{"compound": "TaRhAl2(110) slab", "space_group": "P4/mmm", "system": "12.4 Å slab", "method": "PBEsol", "surface formation energy [J/m2]": 2.2}
{"compound": "MgZrRh(100) slab", "space_group": "P4/nmm", "system": "9.7 Å slab", "method": "HSE06", "remark": "doubtful: it includes the strain energy of another functional's geometry", "surface formation energy [J/m2]": 1.8}
{"compound": "aluminum antimonide(110) slab", "space_group": "P42/mnm", "system": "13.3 Å slab", "method": "LDA", "remark": "doubtful: it includes the strain energy of another functional's geometry", "surface formation energy [J/m2]": 0.7}
{"compound": "Sc2CrF8(110) slab", "space_group": "C2/m", "system": "10.2 Å slab", "method": "PET-OMat-S (machine-learned potential)", "surface formation energy [J/m2]": 0.5}
{"compound": "tin dioxide(100) slab", "space_group": "Pnma", "system": "9.2 Å slab", "method": "PBEsol", "surface formation energy [J/m2]": 0.8}
{"compound": "CsNa2H3(100) slab", "space_group": "Immm", "system": "8.2 Å slab", "method": "HSEsol", "remark": "doubtful: it includes the strain energy of another functional's geometry", "surface formation energy [J/m2]": 0.3}
{"compound": "PtAu3(100) slab", "space_group": "I4/mmm", "system": "8.2 Å slab", "method": "r2SCAN", "surface formation energy [J/m2]": 1.3}
{"compound": "CdHgSe2(010) slab", "space_group": "Cm", "system": "4.3 Å slab", "method": "SevenNet-0 (machine-learned potential)", "surface formation energy [J/m2]": 0.1}
{"compound": "Cs3GaF6", "space_group": "R-3", "system": "(11-20) surface, 13.4 Å film", "method": "HSE06", "surface formation energy [J/m2]": 0.2}
{"compound": "GdCo2B2C(100) slab", "space_group": "I4/mmm", "system": "5.3 Å slab", "method": "PBEsol", "surface formation energy [J/m2]": 2.5}
{"compound": "RbSnInCl6(11-20) slab", "space_group": "P312", "system": "10.6 Å slab", "method": "optB88-vdW", "remark": "doubtful: it includes the strain energy of another functional's geometry", "surface formation energy [J/m2]": 0.2}
{"compound": "VMoP2(10-10) slab", "space_group": "P-3m1", "system": "10.9 Å slab", "method": "PET-MAD-S 1.6 (machine-learned potential)", "surface formation energy [J/m2]": 1.7}
{"compound": "Ca4N2BrI(11-20) slab", "space_group": "R-3m", "system": "9.3 Å slab", "method": "rev-vdW-DF2", "remark": "doubtful: it includes the strain energy of another functional's geometry", "surface formation energy [J/m2]": 0.9}
{"compound": "FrSnAs", "space_group": "P63mc", "system": "(10-10) surface, 7.3 Å film", "method": "PBEsol", "surface formation energy [J/m2]": 0.4}
{"compound": "Ta2WCo9(0001) slab", "space_group": "P-3m1", "system": "6.2 Å slab", "method": "PET-OMat-S (machine-learned potential)", "surface formation energy [J/m2]": 2.4}
{"compound": "Ti3In2Se6(010) slab", "space_group": "C2/m", "system": "10.6 Å slab", "method": "r2SCAN", "surface formation energy [J/m2]": 0.5}
{"compound": "InGaP2(010) slab", "space_group": "Cm", "system": "6.0 Å slab", "method": "PET-OMat-S+D3(BJ) (machine-learned potential)", "surface formation energy [J/m2]": 0.9}
{"compound": "Ti3VAl2N2(11-20) slab", "space_group": "P3m1", "system": "5.9 Å slab", "method": "PBEsol", "surface formation energy [J/m2]": 2.5}
{"compound": "V8Au(110) slab", "space_group": "I4/mmm", "system": "12.5 Å slab", "method": "rev-vdW-DF2", "remark": "doubtful: it includes the strain energy of another functional's geometry", "surface formation energy [J/m2]": 3.2}
{"compound": "Zr2CrN3(010) slab", "space_group": "Immm", "system": "4.5 Å slab", "method": "HSE06", "remark": "doubtful: it includes the strain energy of another functional's geometry", "surface formation energy [J/m2]": 1.0}
{"compound": "Y5AgIn4", "space_group": "P4/mmm", "system": "(101) surface, 10.5 Å film", "method": "HSE06", "remark": "doubtful: it includes the strain energy of another functional's geometry", "surface formation energy [J/m2]": 1.2}
{"compound": "LuCuO2", "space_group": "R-3m", "system": "(11-20) surface, 6.8 Å film", "method": "r2SCAN+rVV10", "surface formation energy [J/m2]": 1.3}
{"compound": "CdZn3S3Se(010) slab", "space_group": "Cm", "system": "5.9 Å slab", "method": "HSE06", "surface formation energy [J/m2]": 0.4}
{"compound": "Y2Fe3Si(10-10) slab", "space_group": "P63/mmc", "system": "4.4 Å slab", "method": "r2SCAN", "surface formation energy [J/m2]": 1.3}